First-principles data

Zr6RuO (space group P-1, #2), (1-11) facet
functional: r2SCAN
work function: 3.1 eV

W3TeS5 (space group Cmc21)
functional: r2SCAN+rVV10
shear modulus: 38 GPa
Young's modulus: 92 GPa

V7Mn6Fe2 (space group I4/mmm, #139)
functional: r2SCAN
density: 6.80 g/cm³
energy above competing phases: -4 meV/atom
cohesive energy: 4.30 eV/atom
states at Fermi level: 0.46 per eV per atom

CoRuAlSi (space group Pmma, #51)
functional: r2SCAN
net magnetic moment: 0.0 μB/atom

HgTiTeO6 (space group Pna21, #33)
functional: r2SCAN
bulk modulus: 104 GPa

Tl2Ir2O7 (space group Imma, #74)
functional: r2SCAN
bulk modulus: 164 GPa

KTa6Se8 (space group P-3, #147)
functional: r2SCAN
density: 9.43 g/cm³
energy above competing phases: 41 meV/atom
cohesive energy: 5.48 eV/atom
states at Fermi level: 0.14 per eV per atom

Na2Pb2TeSe2 (space group R-3m, #166)
functional: r2SCAN+rVV10
density: 6.10 g/cm³
energy above competing phases: 25 meV/atom
cohesive energy: 3.18 eV/atom

Cs2Ba5S2 (space group P-3m1)
functional: r2SCAN+rVV10
volume: 56 Å³/atom

Ge2V2O7 (space group C2/c), (11-1) surface
functional: r2SCAN+U
ionization energy: 5.5 eV

CaFeGe2O6 (space group C2/c)
functional: r2SCAN+U
net magnetic moment: 0.0 μB/atom

Na6Ba3Zr26N39 (space group P3, #143), interstitial H (H(i))
functional: r2SCAN
binding energy of one added H atom: 1.75 eV
volume that one added H atom takes up: -0.4 Å³

Ca3(AsO4)2 (space group C2/c, #15), (10-2) facet
functional: r2SCAN
ionization energy: 7.3 eV

BaSrPt (space group R-3m, #166)
functional: rev-vdW-DF2
formation energy: -0.7 eV/atom

NiRuAl2 (space group Fm-3m, #225)
functional: r2SCAN
density: 7.11 g/cm³
energy above competing phases: 45 meV/atom
cohesive energy: 5.27 eV/atom
states at Fermi level: 0.40 per eV per atom

Zn2GaSbN4 (space group P-3m1)
functional: r2SCAN+rVV10
shear modulus: 85 GPa
Young's modulus: 222 GPa